pristine surface of amorphous Al2O3, surface Al atom (bonded to 3 O, and to N of the adsorbate; 0.2 Å below the adsorbate-free surface's top heavy atom) beside intact adsorbed NH3, areal coverage of 0.90 per square nanometer by PBEsol ΔSCF on r2SCAN+rVV10 geometries (remark: one small patch, and a learned potential made the glass; its calibration, in a metal, may not carry over) => core-level Al 2p3/2 binding energy (from the vacuum level of the adsorbate-free surface, calibrated to one measured line) 79.23 eV
gaseous CH3CH2NCH2, 10 Pa in N2 carrier gas at 100 Pa by unimolecular rate theory on r2SCAN-D4//PBE0-D3(BJ) (remark: the same calculation in ωB97M-V missed its lab check on main-group rates; faster routes may be missing) => log10 of an upper bound on the total one-step unimolecular decomposition rate in s⁻¹ (100 °C) -18.8, log10 of an upper bound on the total one-step unimolecular decomposition rate in s⁻¹ (200 °C) -11.1, log10 of an upper bound on the total one-step unimolecular decomposition rate in s⁻¹ (300 °C) -6.3, log10 of an upper bound on the total one-step unimolecular decomposition rate in s⁻¹ (400 °C) -3.0, temperature at which an upper bound on the total one-step unimolecular decomposition rate reaches 0.01 s⁻¹ 440 °C
V_O defect in amorphous In-Ga oxide, In/Ga = 1/2, 32 electron-trapping sites sampled, Fermi level at the CBM by HISS (remark: a learned potential made the glass; not checked against measurements) => share of sites whose stable charge is 0 69 %, share of sites whose stable charge is +2 31 %
HfN (space group #225), vacancy-mediated Y diffusion, occupying the Hf lattice site, associated with a missing Hf atom by optB86b-vdW on r2SCAN geometries (remark: not checked against measurements) => solute-vacancy binding energy (positive if they attract) 0.03 eV
CdS (space group #216), pure shear stress on the (111) plane in the [11-2] direction by r²SCAN => true shear stress (at 1.4% shear strain) 0.16 GPa, true shear stress (at 3.5% shear strain) 0.38 GPa, true shear stress (at 7% shear strain) 0.71 GPa, true shear stress (at 10.5% shear strain) 0.97 GPa, true shear stress (at 14% shear strain) 1.19 GPa, true shear stress (at 17.5% shear strain) 1.36 GPa
HfSiO4 (space group #141), Zn_Hf, charge -1, spin 1/2, about Cs symmetry, nucleus: Si with 4 O at 1.57 to 1.67 Å, 1.67 Å from the atom with the most spin by PBEsol on HSE06 geometries (remark: this charge is never the stable one) => net spin on the atom (in its Voronoi cell) -0.010 electrons
amorphous SiO2 bearing 4.1 fluorine atoms per square nanometer, F atom (bonded to Hf; one of 4 alike) of intact adsorbed HfF4, areal coverage of 0.69 per square nanometer by r2SCAN ΔSCF on r2SCAN+rVV10 geometries (remark: its lab check passed, but had no case like this; one small patch, and a learned potential made the glass; the surface is metastable, as it has a lower form) => core-level F 1s binding energy (from the vacuum level of the adsorbate-free surface, calibrated to one measured line) 690.99 eV
CH2NH2(ads) → CHNH2(ads) + H(ads) on the Pt(111) surface by harmonic transition-state theory on rev-vdW-DF2 (remark: this method missed its lab check on barriers) => log10 of the forward rate constant in s⁻¹ (200 °C) 5.3, log10 of the forward rate constant in s⁻¹ (300 °C) 6.6, log10 of the forward rate constant in s⁻¹ (400 °C) 7.5, log10 of the backward rate constant in s⁻¹ (300 °C, per site at unit coverages) 5.7
clean Si(111)-(2×2) adatom surface, band of the Si-H stretch of SiH bonded to two Cl and Si (one mode per cell) at the reacting site after the step SiH2Cl2(g) → SiHCl2* + H* (at an adatom and the nearest rest atom (bare Si and bare Si)), in-plane cell area of 1.5 nm² by GGA-PBEsol (remark: the product may have lower forms) => harmonic wavenumber 2150 cm-1
Si2N2O (space group #36), B_Si–O_N pair, lowest-energy configuration for each charge state by HSE (remark: the supercell may bias an open shell's anisotropy; not checked against measurements) => lowest principal value of the elastic dipole (positive if it expands the crystal) (charge +1, Fermi level at the valence band top) -13.9 eV, middle principal value of the elastic dipole (positive if it expands the crystal) (charge +1, Fermi level at the valence band top) -8.4 eV, highest principal value of the elastic dipole (positive if it expands the crystal) (charge +1, Fermi level at the valence band top) 0.8 eV
Zr(NMe2)4 adsorbed on bare bixbyite In2O3(111), coverage 0.56 per nm², intact by RPBE-D3//r2SCAN+rVV10 (remark: not checked against measurements) => adsorption energy (negative if bound) -2.62 eV
reaction Ru(Cp)* → Ru(cyclo[CCHCHCHCH])* + H* on Ru(0001) precovered with 3.9 O per nm², in-plane cell area 1.02 nm² by harmonic transition-state theory on r2SCAN+rVV10//rev-vdW-DF2 (remark: the same calculation in rev-vdW-DF2 missed its lab check on clean surfaces' barriers; an adsorbate's ring lies on the surface, and has nearly left its metal) => log10 of the backward rate constant in s⁻¹ (300 °C, per site at unit coverages) 9.7
the aqueous cleavage of the Si-Si bond of SiH(SiH3)F-SiH3 (a cluster model of silicon) by NH2O⁻, 3 further explicit waters, etchant at 1 mol/L, associative path by DLPNO-CCSD(T)/CBS//B3LYP-D4 plus ωB97M-V/SMD solvation (remark: this method missed its lab check) => Gibbs energy barrier at 25 °C (largest rise from the reactants or any minimum reached first) 60.6 kJ/mol, log10 of the Eyring rate per bond in s⁻¹ (25 °C, 1 mol/L of etchant) 2.2
Si0.5Ge0.5(100)-(2×1), with one Cl on each dimer atom, one impact of a neutral 50 eV Ar atom, incident at 75° from the normal, on a line that passes 1.85 Å from Cl 1.9 Å above the top and 1.08 Å from Cl 2.0 Å above the top, slab at 0 K, depths below the host's highest atom, negative above it by r2SCAN molecular dynamics (remark: one trajectory, not a mean) => distance from the projectile to its nearest atom (at 25.9 fs) 3.13 Å, distance from the projectile to its nearest atom (at 30.1 fs) 2.84 Å, distance from the projectile to its nearest atom (at 68.2 fs) 2.22 Å, distance from the projectile to its nearest atom (at 84.8 fs) 1.87 Å, distance from the projectile to its nearest atom (at 104 fs) 2.92 Å, distance from the projectile to its nearest atom (at 140.4 fs) 2.70 Å
wurtzite AlN (space group #186), O_N–Y_Al pair, charge 0, spin 1/2, about C1 symmetry, nucleus: N with 4 Al at 1.87 to 1.90 Å, 1.9 Å from the atom with the most spin by r2SCAN on HSE06 geometries (remark: this charge is never the stable one) => quadrupole coupling eQVzz/h of ¹⁴N -0.19 MHz, net spin on the atom (in its Voronoi cell) 0.061 electrons
glassy CaMgSi2O6, reaction Mg-O + HF → Mg-F + H-O of one molecule with one Mg-O bond, one 2.14 Å bond picked as representative, attacked Mg with 4 O and leaving O with 1 Si + 3 Mg at 88°/116°/133° to the bond, unexposed site by r2SCAN+rVV10 (remark: a learned potential made the glass) => Bader charge of the attacked Mg 1.70 e, Bader charge of the leaving O -1.65 e
the gas-phase oxidative addition TaHCp2 + Si2H6 → TaH(SiH3)2Cp2 by transition-state theory with Eckart tunneling on ωB97M-V//ωB97X-D3(BJ) (remark: this method missed its lab check on rates; spin-contaminated; needs a change of spin, so may be far slower; may be far slower at low pressure; strong spin-orbit coupling is left out) => log10 of the rate constant in cm³ molecule⁻¹ s⁻¹ (100 °C, singlet path, high-pressure limit) -19.8, log10 of the rate constant in cm³ molecule⁻¹ s⁻¹ (200 °C, singlet path, high-pressure limit) -18.8, log10 of the rate constant in cm³ molecule⁻¹ s⁻¹ (300 °C, singlet path, high-pressure limit) -18.1, log10 of the rate constant in cm³ molecule⁻¹ s⁻¹ (400 °C, singlet path, high-pressure limit) -17.6
first transition state in the aqueous oxidation of the Si-H bond of Si(GeH3)3-H (a cluster model of SiGe) by H2O2 with NH3, 3 further explicit waters, etchant at 1 mol/L, its parts already together, multistep oxidation; at this point: Si-O forms by ωB97M-V/SMD//B3LYP-D4 => Si-H Wiberg bond order (bond to the leaving group) 0.93, intrinsic atomic orbital charge on the central Si 0.29 e, intrinsic atomic orbital charge on the leaving H -0.12 e, Si-O Wiberg bond order (forming bond) 0.17
beta-Si3N4, Zn_Si, uncharged, 2 unpaired e⁻ by GGA-PBEsol (remark: its small supercell probably lowers the symmetry; the force constants are rough; sensitive to a small gap between the defect's levels) => on-site force constant of Zn (softest direction) 10.8 eV/Å², on-site force constant of Zn (intermediate direction) 15.7 eV/Å², on-site force constant of Zn (stiffest direction) 18.8 eV/Å²
N2H4* dissociation to NH2NH* + H* on Br/Mo(321) with 6.3 Br atoms/nm², in-plane cell area 1.11 nm² by optB88-vdW//rev-vdW-DF2 (remark: the same calculation in rev-vdW-DF2 missed its lab check on clean surfaces' barriers; the barrier may be too high, as the path starts above the reactants' lowest state) => activation barrier from the adsorbed reactant 0.77 eV, reverse activation barrier from the separately adsorbed products 1.56 eV, energy of the transition state less that on the clean surface, both relative to the gas 0.42 eV
IrSi (space group #62), vacancy-mediated Sb diffusion, Si-substitutional, in a pair with V_Si, axes chosen so that c > a > b, rich limits at Δμi = 0 or zero vacancy formation energy, whichever is reached first, without other compounds by r²SCAN (remark: this method missed its lab check; an upper bound; diffusion in real samples may be far faster) => activation energy of diffusion with equilibrium vacancies (Ir-rich) 3.10 eV, activation energy of diffusion with equilibrium vacancies (Si-rich) 4.57 eV
O vacancy near the interface of SiO2 on the polar faces of 4H-SiC, 5.2 Å into the amorphous SiO2 from interface 1, the Si face, (0001), of 4H-SiC against SiO2, total charge 0, reaction: Si-Si + a free H atom → Si• + H-Si, or a bridge of H by HSE (remark: one path at one site in one model; not checked against measurements) => energy of the initial state relative to the neutral site alone and a free H atom 0.08 eV, energy of the final state relative to the neutral site alone and a free H atom -1.85 eV
shorted capacitor of tetragonal (P42/nmc) ZrO2 (100) between O-ended IrO2(100) electrodes, 8 cation planes thick, clamped to the polar phase's lattice, pseudocubic indices, fourfold axis in the plane along the polar phase's long axis, rutile IrO2 strained to fit the film, single domain by HSE06 band edges on the r2SCAN+rVV10 line-up (remark: this method missed its lab check) => electron barrier (mean of both interfaces) 2.88 eV, hole barrier (mean of both interfaces) 2.78 eV
Ruddlesden-Popper Ba4Zr3O10, (001) film at 0% biaxial strain, space group I4/mmm by r2SCAN+rVV10 (remark: not checked against measurements) => share of O in the valence band edge 0.99, share of Zr in the conduction band edge 0.89, share of Ba in the conduction band edge 0.07